Calculated properties

gaseous Sc(MeCp)2, name: bis(methylcyclopentadienyl)scandium / ωB97M-V without VV10//ωB97X-D3(BJ) / magnitude of the dipole moment: 0.39 D